Computed values

| Formula | Space group | Case | Method | Result |
|---|---|---|---|---|
| ScRbO₂ | - | (110) thin film, ca. 10 Å thick, in the ordered crystal's own setting | DFT-r2SCAN | calculated Eg^dir 3.253 eV |
| LuAlC | P21/m | - | DFT-HSE06 | V/N 15 A^3/atom |
| AgPd₄ | C2/m, monoclinic | copper substituting for palladium (next to 4 Ag and 8 Pd), 1/28 substitution | MACE-MPA-0 (machine-learned potential) | substitution energy E_sub -0.1 eV |
| ZrNb2N | P4/nmm | (100) surface, 9.8 Å film | DFT-r2SCAN | near-Fermi-level density of states (DOS, window half-width ≈ 0.2 eV) 0.786 states/eV per atom |
| Sn₄In₂NiSc₂ | Cmmm, orthorhombic | - | DFT-r2SCAN | unit-cell parameter a 4.251 Å; lattice constant b 21.97 Å; lattice parameter c 4.275 Å; mass density 7.096 g/cc; average nearest-neighbor distance 2.816 Å; closest atom–atom distance 2.658 Å |
| SrZn2As2 | - | (100) film, about 8 Å thick (on the ordered crystal's own axes) | DFT-HSE06 | calculated Eg^dir 0.432 eV |
| Y₂GeCl₂ | P3̄m1, trigonal | 2D slab, 1 monolayer | mBEEF | electron affinity χ 4.2 eV |
| Zn₆SSe₅ | Pmm2, orthorhombic | tellurium substituting for selenium (site 2 of 3), 1/10 substitution | DFT-r2SCAN | unit-cell parameter a 4.000 Å; lattice constant b 12.02 Å; lattice parameter c 5.648 Å; average bond length at the dopant site (4 nearest neighbors) 2.593 Å; relative change in volume per atom 2.024 % |